Calculations on PbRhSc (#62) with PBEsol (remark: without LO-TO splitting) yield a highest zone-center phonon frequency of 234 cm-1.